Task: estimate the r²SCAN+rVV10 result for CsH (Fd-3m).
Answer: density ρ 3.64 g cm⁻³, energy relative to competing phases 430 meV/atom and cohesive energy 1.43 eV/atom
Experimentally, CsH (Fm-3m) has a cohesive energy of 82 kcal/mol (atomization energy per formula unit). Experimentally, CsH (cubic, Fm-3m) has a density of 3.42 g/cm³ (298 K).

Task: estimate the r²SCAN+rVV10 result for Cr3O8 (C2/m, monoclinic).
Answer: density ρ 3.46 g cm⁻³ and cohesive energy 4.90 eV/atom

Q: What does r2SCAN give for Sr2NiWO6 (I4/m)?
A: The density ρ is 6.99 g cm⁻³ and the energy relative to competing phases is -35 meV/atom.
Measurements on Sr2NiWO6 (tetragonal double perovskite, I4/m) find a density of 6.97 g/cm³ (powder, nanostructure, 292 K, X-ray density, nanocrystalline, 49 nm crystallites, XRD Rietveld refinement).

Task: estimate the r²SCAN+U result for LiMn2O2(AsO4) (P-1).
Answer: density ρ 4.42 g cm⁻³ and energy relative to competing phases 23 meV/atom

Q: What does r2SCAN give for WB (I41/amd)?
A: The density ρ is 11.10 g cm⁻³, the energy relative to competing phases is 1214 meV/atom, the cohesive energy is 6.24 eV/atom and the density of states at the Fermi level is 0.47 per eV per atom.
As measured, WB (tetragonal, I41/amd) has a cohesive energy of 7.73 eV per atom (atomization energy from thermochemical data at 298 K). As measured, WB (α, I41/amd) has a density of 15.744 g/cm³.

Q: What does r2SCAN give for NdAu4Sb12 (Im-3)?
A: The density ρ is 8.39 g cm⁻³, the energy relative to competing phases is 175 meV/atom and the density of states at the Fermi level is 0.49 per eV per atom.

Q: What does r2SCAN give for K2PtAs2 (Cmcm, orthorhombic)?
A: The density ρ is 4.65 g cm⁻³, the energy relative to competing phases is 0 meV/atom and the cohesive energy is 3.25 eV/atom.

Q: What does PBE give for SrMnGe3 (P63/mmc, hexagonal)?
A: The density ρ is 6.10 g cm⁻³, the energy relative to competing phases is 54 meV/atom, the cohesive energy is 3.63 eV/atom and the density of states at the Fermi level is 0.35 per eV per atom.

Q: What does r2SCAN give for RbInGeTe4 (I-4, tetragonal)?
A: The density ρ is 4.57 g cm⁻³, the energy relative to competing phases is 31 meV/atom and the cohesive energy is 2.81 eV/atom.

Task: estimate the r2SCAN result for LuFeGa (Ama2, orthorhombic).
Answer: density ρ 9.80 g cm⁻³, energy relative to competing phases 107 meV/atom, cohesive energy 4.30 eV/atom and density of states at the Fermi level 0.67 per eV per atom

Q: What does r2SCAN give for KNiCoSe2 (C222, orthorhombic)?
A: The density ρ is 5.02 g cm⁻³, the energy relative to competing phases is 28 meV/atom and the density of states at the Fermi level is 0.12 per eV per atom.

Task: estimate the r2SCAN result for UZrC2 (R-3m, rhombohedral).
Answer: density ρ 10.39 g cm⁻³ and cohesive energy 7.22 eV/atom